* Y₂CBr₂ (R-3m, no. 166), sheet, 2-layer: HSEsol+SOC electron effective mass m* 0.36 m_0
* La₅PSe₄ (I4/mmm, no. 139): HSE06 (remark: doubtful: it includes the strain energy of another functional's geometry) ΔE_f -2.15 eV per atom
* tetragonal perovskite lead titanium oxide, Mn at the Ti position (MnTi), 1 of 8 replaced: r2SCAN calculated largest gap near E_F 1.562 eV, calculated gap between the highest occupied and lowest unoccupied levels 1.562 eV
* NbPt₁₂Zn₃ (P4/mmm, no. 123), neutral Zn monovacancy (VZn) (site 2 of 2), vs. pure elements, 32 atoms/cell: PET-MAD-S 1.6 (machine-learned potential) E_form 2.24 eV
* Mg₂AgInSe₄ (I-42m, no. 121): PET-MAD-S 1.6 (machine-learned potential) atomic volume 27.1 Å^3/atom
* Pd8InAl2 (C2/m), (100) surface, 12.9 Å film: r2SCAN surface energy γ 1.71 J m-2
* (11-20)-oriented HgZn₂S₂Se surface (R3m, no. 160), 5.9 Å thick: r2SCAN+D3(BJ) E_vac − E_VBM 6.08 eV
* RbGaCr₂O₈ (C2/m, no. 12), vanadium at the Cr position, 1 of 6 replaced: r2SCAN (remark: doubtful) calculated largest gap near E_F 2.383 eV
* BaSrAl₄ (F-43m, no. 216), K at the Sr position (KSr), 1 of 4 replaced: HSE06 substitutional energy 1.33 eV
* TaS₂ (tantalum disulphide), Bi at the S position (BiS) in a sheet, 1 of 24 replaced: r2SCAN D(E) averaged from about 0.4 eV below to about 0.4 eV above E_F 0.320 states/eV per atom
* GdCuS₂ (P2₁/c, no. 14): HSE06 highest spin magnetic moment among all atomic sites 7.018 μ_B
* pseudolyonsite (copper(II) orthovanadate), Fe at the Cu position (Fe_{Cu}) (site 2 of 2), 1 of 6 replaced: PBEsol+DMFT (remark: not the ground state) largest local d moment surviving at long times in the paramagnet 3.689 μ_B, highest instantaneous on-site magnetic moment of the d electrons 3.734 μ_B
* IrCo3Ni2 (P3m1), (11-20) surface, 7.7 Å film: HISS calculated VBM–CBM gap 0.00 eV
* V₆Mo (C2/m, no. 12): PBEsol calculated VBM–CBM gap 0.00 eV
* Zr₄InN₂ (Cmcm, no. 63): PBEsol (remark: doubtful: it relaxed to a cell whose proportions differ from the given one's by over 8%) D(E) averaged from about 0.4 eV below to about 0.4 eV above E_F 0.390 states/eV per atom
* Sc₃Ni₈Sn (Cm, no. 8): PBEsol D(E) averaged from about 0.4 eV below to about 0.4 eV above E_F 0.870 states/eV per atom
* YLuN2 (P-3m1), S substituting for N (next to 6 Y), 5.56% S: r2SCAN cell parameter a 3.435 angstrom, unit-cell parameter c 16.85 angstrom, average nearest-neighbor distance at the 6-coordinate dopant site 2.616 angstrom, per-atom volume change ΔV/V_0 2.228 %
* Ba2MgAg3Sn4 (C222), Bi substituting for Sn (site 1 of 3), 1 in 12: rVV10 D(E) averaged from about 0.4 eV below to about 0.4 eV above E_F 0.433 states/eV per atom
* CdZn2O3 (Pm), neutral Cd vacancy (site 1 of 2), 24-atom cell: HSE06 calculated largest gap near E_F 0.946 eV, calculated gap between the highest occupied and lowest unoccupied levels 0.419 eV, net spin magnetization integrated over the cell 2 μ_B, highest spin magnetic moment among all atomic sites 0.552 μ_B
* Ga₄AlN₅ (Imm2, no. 44), O at the N position (ON) (next to 4 Ga), 1 of 25 replaced: TM (remark: doubtful: it includes the strain energy of another functional's geometry) substitutional energy -0.84 eV
* (100)-oriented AuAg₂Sn surface (I-4m2, no. 119), 4.3 Å thick: r2SCAN calculated VBM–CBM gap 0.00 eV
* Mg3Y2Cu (P63/mmc): SevenNet-0 (machine-learned potential) atomic volume 23.4 Å^3/atom
* Y₂O₂BrI (P4mm, no. 99), neutral I-on-Br antisite defect (IBr), vs. pure elements, 48 atoms/cell: PET-OMat-S+D3(BJ) (machine-learned potential) E_form 0.55 eV
* La3RhC4 (P-1): PBEsol cell parameter a 3.796 angstrom, cell parameter along the b axis 4.336 angstrom, unit-cell parameter c 8.675 angstrom, density ρ 6.846 g/cm³, mean nearest-neighbor separation 1.902 angstrom, Rh–neighbour distance averaged over the 2 closest atoms 1.977 angstrom
* SrInAlS₄ (P4/nbm, no. 125): PET-OMat-S (machine-learned potential) atomic volume 26.1 Å^3/atom
* Rb2NaMnF6, (100) film, about 12 Å thick, with Br for the outermost F: HSE06 (remark: doubtful: the k-mesh, or the interpolation on it, may be too coarse) magnetic moment 0.42 Bohr magnetons per atom
* Ni₂Al₅, (001) film, roughly 10 Å in thickness, outermost Al sites occupied by In: PBEsol WF 4.54 eV
* (110)-oriented RuCo₂Ni₂Al₅ surface (P4mm, no. 99), 8.2 Å thick: HSE06 magnetic moment 0.20 Bohr magnetons per atom
* MnCo₂Ge (P4/mmm, no. 123), neutral Mn monovacancy (VMn), 32-atom simulation cell: PBEsol D(E) averaged from about 0.4 eV below to about 0.4 eV above E_F 0.628 states/eV per atom, spin polarisation near the Fermi level 39.84 %, net spin magnetization integrated over the cell 33.04 μ_B, highest spin magnetic moment among all atomic sites 2.903 μ_B
* V15Rh (Pm-3m), neutral Rh-on-V antisite (site 2 of 4), 32-atom cell, Rh-rich: r2SCAN+SOC E_form -1.88 eV
* (100)-oriented MgZnSe₂ surface (Pmn2₁, no. 31), 6.1 Å thick: LDA E_vac − E_VBM 6.06 eV
* TaW3N4 (Pmm2), Mo substituting for W (site 2 of 3), 1 in 12: HSE06 (remark: doubtful: the cell isn't fully relaxed) D(E) averaged from about 0.4 eV below to about 0.4 eV above E_F 0.358 states/eV per atom